Meep, on r2SCAN+rVV10 with the gap of HSE06 gives Bi2GeTe4 [R-3m] a 193 nm extinction ratio as a wire-grid polarizer of 8.2 dB and an optical transmission through the wire-grid polarizer (WGP) at 193 nm of 22 %.

r²SCAN gives Ba3Sr4O7 [Immm] a lattice thermal conductivity along the most conductive direction at 300 K (BTE, r2SCAN) of 2.54 W/m·K.

AMSET without the carriers' screening of phonons (r2SCAN's bands fitted to HSE06's, with spin-orbit coupling) predicts that ZnAg2GeS4 [Pc] (temperature: 600, bands: hse06, carriers: electrons, doping: 19) has an electron mobility at 600 K (AMSET) of 84 cm²/(V s), an AMSET electron mobility along the second-best axis at 600 K of 82 cm²/(V s), a polar optical phonon (POP) fraction of intrinsic electron scattering at 600 K of 94 %, a polar optical phonon scattering rate of electrons in the pure crystal at 600 K of 85.4 per ps, a μe (n = 10¹⁹ cm⁻³, 600 K, AMSET) of 65 cm²/(V s) and an AMSET n-type conductivity at 600 K for n = 10¹⁹ cm⁻³ of 103 S/cm.

Boltzmann equation in r2SCAN+rVV10 predicts that Ba2CdTe3 [Pnma] has a proportion of κL due to wave-like phonon tunnelling at 300 K (Boltzmann equation, r2SCAN) of 14.00 %, a highest-to-lowest directional ratio of lattice thermal conductivity κl at 300 K obtained by solving the BTE with r2SCAN force constants of 1.70, a r2SCAN BTE phonon thermal conductivity κph in the direction of poorest heat conduction at 300 K of 0.80 W/m·K, an average frequency-normalised phonon linewidth at 300 K (Boltzmann transport, r2SCAN) of 2.10 % and a mean phonon thermal conductivity κph at 300 K calculated using r2SCAN with van der Waals corrections of 1.04 W/m·K.

Boltzmann equation in the hybrid HSE06, with Mg's mass set to 40.1 gives normal spinel magnesium aluminium oxide (temperature: 300, mass of: Mg, mass: 40.1) a κC/(κP + κC) at T = 300 K (phonon BTE, HSE06, mass substitution on one element) of 3.46 %, a HSE06-BTE ratio of four-phonon to total scattering for heat-conducting modes at T = 300 K, with the mass of one atomic species altered of 2.1 %, a phonon mean free path at 50% cumulative lattice thermal conductivity at 300 K (BTE, HSE06, one element's mass changed) of 97.6 nm, an a-axis lattice thermal conductivity at 300 K (BTE, HSE06, atomic mass of one element modified) of 33.33 W/m·K, a BTE-calculated LTC along the b axis at 300 K using the HSE06 hybrid functional with one element assigned a different mass of 33.33 W/m·K and a lattice thermal conductivity along the c axis at 300 K (BTE, HSE06) with the atomic mass of one element altered of 33.33 W/m·K.

HSE06 gives the rubidium nickel fluoride Rb4Ni3F10 [I4/mmm] (remark: without scattering by spins) an a-axis lattice thermal conductivity at 300 K (BTE, HSE06) of 3.04 W/m·K, a BTE-calculated LTC along the b axis at 300 K using HSE06 of 3.04 W/m·K, a HSE06 lattice thermal conductivity κ_lat in the c direction at 300 K from the phonon Boltzmann equation of 1.43 W/m·K, a Tr(κL)/3 of the isotope-pure crystal at 300 K from the phonon Boltzmann equation with HSE06 of 2.51 W/m·K and a κL along the highest-κL direction (BTE, HSE06, 300 K) of 3.04 W/m·K.

the Bethe-Salpeter equation for an X-ray absorption spectrum (on r2SCAN's bands) predicts that the magnesium indium nitride MgIn2N2 [R-3m] has a BSE absorption cross-section at the first N K-edge peak of 2.10 Mb.

HSE06, without spin-orbit coupling predicts that Ca2BeN2 [I4/mmm] (wavelength: 450, thickness: 1000, diameter: 30, bias: 2, gap: HSE06, bands: semilocal) has a calculated photodiode band gap of 2.02 eV.